We ran r2SCAN+rVV10 on the etch reaction CuCl(s) + Hacac(g) → Cu(acac)(g) + HCl(g) of CuCl (bulk) [F-43m] and found that its overall reaction energy, normalized per atom removed is 2.73 eV.

We ran HSE06 on Ni replacing Al in MgAl2O4 spinel and found that its closest nickel–oxygen distance, charge state -2 is 2.09 angstrom and its off-center displacement of Ni (charge state -2) is 0.00 angstrom.

We ran r²SCAN on Br replacing F in rhombohedral YOF (remark: this charge state isn't settled) and found that its bromine Bader net charge at a total defect charge of -2 is -0.69 e.

When the gas-phase reaction W(CO)5(NCMe) → W(CO)5 + MeCN (NCMe: acetonitrile) is calculated with a collision-limit estimate on r2SCAN-D4//PBE0-D3(BJ) (remark: not checked against measurements), the upper-bound log10 k(p→∞) at 200 °C, with k in s⁻¹ is 1.1, the upper-bound log10 k(p→∞) at 300 °C, with k in s⁻¹ is 4.0 and the upper-bound log10 k(p→∞) at 400 °C, with k in s⁻¹ is 6.1.

We ran HSE06 on r2SCAN geometries on an O atom (bonded to 4 Zn at 1.92 to 2.03 Å) in amorphous gallium-zinc oxide (1:5 Ga:Zn) (quenched, defect-free, sample ID 7) (remark: such values missed their lab check; a learned potential made the glass) and found that its ¹⁷O quadrupole coupling constant (C_Q) is -2.26 MHz.

We ran r2SCAN ΔSCF on r2SCAN+rVV10 geometries on a surface O atom (bonded to H, and to C of the adsorbate; donating an H bond to F; 2.4 Å above the adsorbate-free surface's top heavy atom) beside reacted CF2 (split into CHFO (with OH from the slab, with no bond to the surface) and F (on Mg)) on hydroxylated MgO(111) surface with 13.1 bridging OH groups per nm² (surface coverage 1.09 nm⁻²) (remark: its lab check passed, but had no case like this; other products may be lower; less sure, as electrons probably drifted into a level that the hole pulls down) and found that its binding energy Eb of the oxygen 1s level with respect to the vacuum level of the surface without adsorbates (calibrated to one measured line) is 537.81 eV, its EB(O 1s) − EB(substrate O 1s) is 5.58 eV and its O 1s final-state shift vs. the substrate line is 1.00 eV.

When the reaction Si(OH)3-OH + H2O (Si–O cleavage, aq) (in neat water with 4 additional explicit waters, associative route) is calculated with ωB97M-V/SMD//B3LYP-D4 (remark: this method missed its lab check; in ωB97M-V/SMD it lies below a neighboring minimum, so is no barrier from that side), the activation free energy ΔG‡ from the isolated reactants to TS1 at 25 °C (H transfer with formation of the Si-O bond) is 78.4 kJ/mol and the relative Gibbs energy of TS2 (2 H transfers, 25 °C, separated reactants = 0) is 87.9 kJ/mol.

When F at the Σ3 (111)[1-10] symmetric tilt grain boundary (coherent twin) in fcc Al (substituting for Al, 7.24 solute atoms per nm²) is calculated with r²SCAN (remark: the solute's site lies off the boundary plane; the solute changed the boundary's structure), the shortest F–Al interatomic distance is 1.84 angstrom and the increase in normal expansion over the pure, solute-free grain boundary is 0.16 angstrom.

When GaN, layered hexagonal, buckling suppressed by constraint, cation-site dopants Zn (8.33%) and Ti (8.33%) (in-plane cell vectors of the wurtzite phase's (0001) plane scaled by 0% biaxial strain, one special quasi-random Ga40Zn4Ti4N48 cell) is calculated with r2SCAN+rVV10 (remark: not checked against measurements), the a-axis lattice constant is 3.196 angstrom and the lattice parameter c is 4.954 angstrom.

We ran r2SCAN+rVV10//rev-vdW-DF2 on CF4(a) → CF3(a) + F(a) on the Ir(100) facet (remark: not checked against measurements) and found that its reaction energy at infinite separation of the adsorbed species is -0.61 eV.

We ran ωB97M-V/SMD//B3LYP-D4 on silicon-germanium bond oxidation by an aqueous etchant of H2O2 plus NH3 in the Si(OH)3-GeH3 cluster used to model SiGe (extra explicit H2O: 3, etchant: 1 M and preassociated, oxidation: multistep) (remark: this method missed its lab check; the change with temperature is unreliable; ωB97M-V's barriers for Ge and SiGe are far above those from measured etch rates) and found that its Gibbs free energy barrier at 80 °C (largest rise from the reactants or any preceding minimum) is 67.4 kJ/mol and its log₁₀(k_TST/s⁻¹) per bond (80 °C, [preassociated etchant] = 1 M) is 2.9.

We ran r²SCAN on a Ga atom (with a share of the trapped electrons; neighbours O at 1.90, 1.96 and 1.99 Å; nearest metal Zn at 2.60 Å; 1.54 Å from the defect) at an O vacancy (charge 0; the missing O was bonded to 1 Ga and 2 Zn; nearest metals Ga at 1.5 Å, Zn at 1.6 Å, Zn at 2.5 Å, Ga at 3.2 Å and Ga at 3.5 Å) in amorphous gallium-zinc oxide (5:1 Ga:Zn) (remark: a learned potential made the glass) and found that its number of s electrons gained within the atom's sphere on introducing the defect is 0.12.

When N diffusion away from the bulk at the Al-terminated RuAl(100) surface (5.6 N/nm² adlayer (4/cell), weakest-bound atom, 2.15–4.3 Å deep → subsurface ≤ 2.15 Å deep, most stable site of each range, rest on the surface) is calculated with RPBE on rescaled rev-vdW-DF2 geometries (remark: not checked against measurements), the overall barrier height excluding zero-point energy is 1.65 eV.

When an ordered monolayer of the thiol C12H23F3S (R-SH → RS* + H*, R = 12,12,12-trifluorododecyl, H* on a surface anion) on bare AlN(10-10) (2.59 molecules per nm², 2 per cell) is calculated with rev-vdW-DF2, the number of tail bonds in the gauche conformation is 0 per cell, the average number of bonds formed with the substrate is 2 per molecule and the mean bond length between adsorbate S and surface Al is 2.47 angstrom.

When F on C's site next to Ti on Si's site in 4H-SiC [P63mc] (4H polytype, charge -1, on the C site with 4 Si at 1.89 Å and the Si site with 4 C at 1.89 to 1.90 Å) is calculated with r²SCAN (remark: such values missed their lab check; the frozen core may make Si's shifts 10 to 20% too large), the initial-state shift in Si 2p core-electron binding energy (ΔCEBE) from its perfect-crystal value, for a single atom 2.3 Å from the defect center is -0.90 eV, the initial-state shift in Si 2p core-electron binding energy (ΔCEBE) from its perfect-crystal value, for a single atom 2.4 Å from the defect center is -1.01 eV, the initial-state shift in Si 2p core-electron binding energy (ΔCEBE) from its perfect-crystal value, for a single atom 2.5 Å from the defect center is 0.35 eV, the initial-state shift in Si 2p core-electron binding energy (ΔCEBE) from its perfect-crystal value, for a single atom 3.0 Å from the defect center is -0.32 eV, the initial-state shift in Si 2p core-electron binding energy (ΔCEBE) from its perfect-crystal value, for a single atom 3.3 Å from the defect center is -0.52 eV and the Si 2p binding energy shift from the defect-free crystal in the initial-state approximation, for one atom 3.4 Å from the defect centre (lower value of 2 site types at this distance) is -0.53 eV.

When Nb replacing Pb in clausthalite (PbSe) is calculated with r2SCAN+rVV10 with HSE06 band edges (remark: spin-orbit coupling matters here, and is left out; less sure for a partly filled d or f shell; this method missed its lab check), the (+3/+2) defect level above the top of the valence band is 0.50 eV and the (+3/+2) defect level below the bottom of the conduction band is 0.22 eV.

When a C atom (in C3H9Si; bonded to 3 H and Si; C-Si 1.87 Å) of reacted SiMe3Cl (split into C3H9Si (on O) and Cl (on Zr)) on fluorinated monoclinic ZrO2(001), with 7.5 bridging F per nm² (coverage 0.93 per nm²) is calculated with r2SCAN ΔSCF on r2SCAN+rVV10 geometries (remark: its lab check passed, but had no case like this; other products may be lower), the binding energy Eb of the carbon 1s level with respect to the vacuum level of the surface without adsorbates (calibrated to one measured line) is 289.52 eV.

When dissociation of adsorbed HCl into adsorbed Cl and H on Al-terminated Al3Ti(110) precovered with 11.4 Cl per nm² (supercell area of 1.4 nm²) is calculated with r2SCAN+rVV10//rev-vdW-DF2 (remark: not checked against measurements; the surface itself rearranges; the layer rearranges into a lower form than its reference; an adsorbed state may be short-lived; the layer has a lower arrangement that the search missed; may include a further rebuilding of the surface), the reaction energy at infinite separation of the adsorbed species is -0.85 eV.

When S replacing N neighboring interstitial H in zincblende BN (charge state 0, C_3v symmetry) is calculated with r²SCAN, the H-B bond distance at the defect site is 1.139 angstrom and the net spin magnetic moment is 0 Bohr magnetons.

When an O atom (bonded to 1 In and 3 Zn; 2.97 Å from the defect) at an O vacancy holding one H (charge -1; as H on metal; the missing O was bonded to 2 In, 1 Ga and 1 Zn; nearest metals Ga at 1.8 Å, In at 2.1 Å, In at 2.2 Å, Zn at 2.2 Å and In at 3.5 Å) in amorphous phase of In-Ga-Zn-O with 5:1:3 cation stoichiometry is calculated with r²SCAN (remark: such values missed their lab check; a learned potential made the glass; it may ionize in a larger cell; metals trap two of the electrons, and in HSE06 such forms are almost never as stable as charge +1; the sign means little, as η is near 1), the ¹⁷O quadrupole coupling constant (C_Q) is -2.73 MHz and the EFG asymmetry parameter η is 0.96.

When Mn replacing Ga neighboring the Ga vacancy in wurtzite GaN (lowest formation energy configuration for each q) is calculated with r²SCAN (remark: the spin is unsure; not checked against measurements), the (+1/0) defect level above the top of the valence band is 0.91 eV, the d(ET − EV)/dp, +1/0 level is 5 meV/GPa and the pressure dependence of the (+1/0) level depth below EC, d(EC − ET)/dP is 31 meV/GPa.

We ran HSE06 on O on P's site next to S on P's site in zinc-blende InP [F-43m] (charge +1, spin 1/2, about Cs symmetry, nucleus: In with 1 O at 2.31 Å, 2 P at 2.58 Å and 1 S at 2.72 Å, with the most spin) (remark: this charge is never the stable one; the isotropic part lacks core polarization) and found that its A(¹¹⁵In) principal value (smallest in magnitude) is 2152 MHz, its principal ¹¹⁵In hyperfine coupling constant of intermediate magnitude is 2155 MHz and its principal ¹¹⁵In hyperfine coupling constant of largest magnitude is 2241 MHz.

We ran RPBE ΔSCF on r2SCAN+rVV10 geometries on a C atom (bonded to H, 2 C and Ru, and to Mo of the surface) of intact adsorbed Ru(EtCp)2 on bare Mo(110) (coverage 0.89 per nm²) (remark: not checked against measurements; partly dissociated, with a bond stretched by over 18%) and found that its EB(C 1s) + Φ(adsorbate-free surface) − EB(C 1s of C bonded to H, 2 C and Ru in gaseous Ru(EtCp)2, heavy neighbors at 1.43, 1.43 and 2.18 Å) is -1.11 eV.

We ran r²SCAN on an O atom (bonded to 1 In and 3 Zn; to 1 In and 4 Zn without the defect; 2.14 Å from the defect) at an O vacancy (charge +2; the missing O was bonded to 4 Zn; nearest metals Zn at 1.9 Å, Zn at 2.0 Å, Zn at 2.1 Å, Zn at 2.9 Å and Zn at 3.3 Å) in amorphous indium-zinc oxide (1:5 In:Zn) (remark: such values missed their lab check; a learned potential made the glass; the sign means little, as η is near 1) and found that its ¹⁷O quadrupole coupling constant (C_Q) is 3.04 MHz and its EFG asymmetry parameter η is 0.92.

We ran rev-vdW-DF2//r2SCAN+rVV10 on the removal of one surface atom as RuCl3(g) on Ru(10-10) slab, initially bare, with Cl surface coverage of 6.5 atoms per square nanometre (0.92 nm² supercell) (remark: not checked against measurements; an upper bound; r2SCAN+rVV10's magnetism here may be an artefact) and found that its lowest removal energy found among the sites, with any ligands supplied by the surface is 8.36 eV.

When the gas-phase oxidative addition of CH4 to the acetylacetonate complex Rh(C2H4)(acac), yielding RhH(C2H4)(acac)(CH3) (acac: acetylacetonate) is calculated with r2SCAN-D4//ωB97X-D3(BJ) (remark: the same calculation in ωB97M-V missed its lab check on transition metals' reaction enthalpies), the ΔHr(T = 298 K) is -34.4 kJ/mol.

We ran G0W0@ωB97X-D3(BJ)//ωB97X-D3(BJ) on gaseous CH2FCH=CH2 (name: 3-fluoropropene) (remark: not checked against measurements) and found that its EB of occupied level 9 (numbered from the HOMO, degenerate levels grouped) is 22.9 eV, its EB of occupied level 10 (numbered from the HOMO, degenerate levels grouped) is 25.5 eV and its EB of occupied level 11 (numbered from the HOMO, degenerate levels grouped) is 37.3 eV.

When the reaction H2O(g) → OH* + H* (dissociative adsorption; OH goes to the Ge adatom and H to the Ge rest atom) at an adatom and the nearest rest atom (bare Ge and bare Ge) on adatom-reconstructed clean Ge(111)-2×2 (1.66 nm² supercell) is calculated with rev-vdW-DF2//r2SCAN+rVV10 (remark: not checked against measurements), the ΔE_ads before reaction (negative if bound) is -0.24 eV and the reaction energy ΔE, separated reactants → product is -0.47 eV.

When the bcc W(001) / 3.3 O atoms per nm² / bcc W(001) junction (listed from the bottom up, close-packed rows parallel) is calculated with LAK + Landauer transport (remark: the same calculation in r2SCAN missed its lab check on sharp joins of pure metals; an idealized interface), the ASR (area-specific resistance) is 0.589 fΩ m², the mean electron reflectivity is 31.4 % and the Landauer conductance per unit cross-sectional area is 0.5323 ×10¹⁵ S/m².

We ran harmonic transition-state theory on optB88-vdW//rev-vdW-DF2 on the reaction Ti(N(CH3)2)4* → Ti(CH3NCH2)(N(CH3)2)3* + H* on Si-terminated C54-TiSi2(111) precovered with 8.8 Cl per nm² (supercell area of 1.82 nm²) (remark: the same calculation in rev-vdW-DF2 missed its lab check on clean surfaces' barriers; the layer has a lower arrangement that the search missed; the surface itself rearranges; the layer rearranges into a higher form than its reference, and a lower one may exist; may include a further rebuilding of the surface; may be too fast, as any rise to the separated fragments isn't counted) and found that its common logarithm of the reaction probability per surface collision from the gas phase at 300 °C, layer blocking not included is -13.5.

When the second intermediate in the aqueous cleavage of the Si-O bond of Si(OH)3-OSi(OSiH3)3 (a cluster model of SiO2) by water (3 further explicit waters, in pure water, associative path; at this point: adduct) is calculated with ωB97M-V/SMD//B3LYP-D4, the WBI of the Si–O bond to the leaving group is 0.49, the central Si atomic charge (IAO) is 1.87 e and the intrinsic atomic orbital (IAO) charge of the departing oxygen is -1.01 e.

When gaseous MoCl5(NHtBu) (name: (tert-butylamido)pentachloromolybdenum) is calculated with binary-encounter-Bethe (BEB) theory on G0W0 levels//ωB97X-D3(BJ) (remark: not checked against measurements), the total electron ionization cross section at 12 eV is 1.14 Å², the total electron ionization cross section at 15 eV is 5.49 Å², the total electron ionization cross section at 20 eV is 14.2 Å², the total electron ionization cross section at 30 eV is 25.9 Å², the total electron ionization cross section at 50 eV is 35.0 Å² and the total electron ionization cross section at 70 eV is 36.6 Å².